Simulation summary

PET-MAD-S 1.6 (machine-learned potential) gives a neutral Y vacancy (next to 2 Al and 5 Ga) in Y4Ga3Al (Pmm2) (32-atom cell, from the pure elements) a ΔE_f of 3.47 eV. PBEsol gives the neutral O interstitial (O_i) in Pd2PtTe6 (P-3m1, No. 164) (36-atom cell, chemical potentials of the pure elements) a ΔE_f of -0.02 eV. r²SCAN gives the neutral Li interstitial (Li_i) in Al3Ga5As8 (P1, No. 1) (32-atom cell, chemical potentials of the pure elements) a ΔE_f of 0.38 eV. MACE-MPA-0 (machine-learned potential) gives a neutral Ge interstitial in BaAuGe (P63/mmc) (24-atom cell, from the pure elements) a ΔE_f of 0.66 eV. r2SCAN+SOC predicts that a neutral N interstitial in Pt2Cu3 (Pm) (30-atom cell, Cu-rich) (remark: doubtful: it includes the strain energy of another functional's geometry) has a ΔE_f of 2.44 eV. r²SCAN gives a neutral P-on-Nb antisite defect (PNb) in RhNbP (Pnma, No. 62) (24-atom cell, chemical potentials of the pure elements) a ΔE_f of 2.32 eV. r2SCAN+D3(BJ) predicts that a neutral Se-on-Mo antisite defect (SeMo) (site 3 of 3) in ReMo3S4Se4 (Pmm2, No. 25) (24-atom cell, chemical potentials of the pure elements) has a ΔE_f of 5.96 eV. LDA gives a neutral Pb monovacancy (VPb) (site 2 of 3) in Pb3Mg2S3Se2 (Cm, No. 8) (30-atom cell, chemical potentials of the pure elements) (remark: doubtful: it includes the strain energy of another functional's geometry) a ΔE_f of 2.41 eV. LDA predicts that a neutral Pt interstitial in Zr4PtSi (P4/mcc) (24-atom cell, from the pure elements) (remark: doubtful: it includes the strain energy of another functional's geometry) has a ΔE_f of 0.84 eV. PET-MAD-S 1.6 (machine-learned potential) predicts that a neutral Sn vacancy in Sn2Ge3 (I41) (30-atom cell, Sn-rich) has a ΔE_f of 2.07 eV. PBEsol gives a neutral In-on-Sc antisite defect (InSc) in In3Ru2Sc3 (P31m, No. 157) (24-atom cell, chemical potentials of the pure elements) a ΔE_f of 1.27 eV. r²SCAN gives a neutral Ca monovacancy (VCa) (site 2 of 2) in PtYCa2Sr (P4/mmm, No. 123) (30-atom cell, chemical potentials of the pure elements) a ΔE_f of 1.42 eV. r²SCAN gives a neutral Ge monovacancy (VGe) (site 5 of 8) in Ge2Si (Pmm2, No. 25) (silicon-rich, 48 atoms/cell) a ΔE_f of 3.37 eV. HSE06 gives the neutral O interstitial (O_i) in ZrAg2Cs2S3Se (P1, No. 1) (36-atom cell, chemical potentials of the pure elements) (remark: doubtful: it includes the strain energy of another functional's geometry) a ΔE_f of -0.86 eV. r²SCAN predicts that a neutral B vacancy in CeNi4B (P6/mmm) (36-atom cell, from the pure elements) has a ΔE_f of 1.07 eV. PBEsol predicts that a neutral Sc monovacancy (VSc) (14-fold site) in Sc5Ge2Te2 (Cmce, No. 64) (36-atom cell, chemical potentials of the pure elements) has a ΔE_f of 1.78 eV. r2SCAN+SOC predicts that a neutral As monovacancy (VAs) (site 1 of 3) in Ag6Ba2As5 (I4/mmm, No. 139) (26-atom cell, chemical potentials of the pure elements) (remark: doubtful: it includes the strain energy of another functional's geometry) has a ΔE_f of 1.20 eV. PBEsol predicts that the neutral C interstitial (C_i) in PtCr2WN (P4/mmm, No. 123) (40-atom cell, chemical potentials of the pure elements) (remark: doubtful: the cells may be in different spin or electronic states, so their differences needn't come from the stated change) has a ΔE_f of 0.40 eV. r2SCAN+rVV10+SOC gives a neutral Pt monovacancy (VPt) (next to 2 Ag and 10 Pt) in Ag3Pt13 (P-6m2, No. 187) (platinum-rich, 48 atoms/cell) (remark: doubtful: it includes the strain energy of another functional's geometry) a ΔE_f of 1.31 eV. rev-vdW-DF2 gives a neutral Mg monovacancy (VMg) (next to 10 Mg and 2 Nb) in CuNbMg14 (P-6m2, No. 187) (48-atom cell, chemical potentials of the pure elements) (remark: doubtful: it includes the strain energy of another functional's geometry) a ΔE_f of 1.36 eV. MACE-MPA-0 (machine-learned potential) gives a neutral Co monovacancy (VCo) (next to 4 Co, 4 Ru and 4 W) in Co3Ru3WTi (P4mm, No. 99) (32-atom cell, chemical potentials of the pure elements) a ΔE_f of 2.10 eV. PBEsol gives a neutral Sb monovacancy (VSb) in InNi2CoSb (P-6m2, No. 187) (30-atom cell, chemical potentials of the pure elements) a ΔE_f of 2.09 eV. PBEsol predicts that a neutral Zn-on-Ag antisite (14-fold site) in RhAg3Zn4 (P4/mmm) (32-atom cell, from the pure elements) has a ΔE_f of 0.11 eV. PBEsol predicts that the neutral He interstitial (He_i) in BiLuO4 (C2/c, No. 15) (24-atom cell, chemical potentials of the pure elements) has a ΔE_f of 0.85 eV.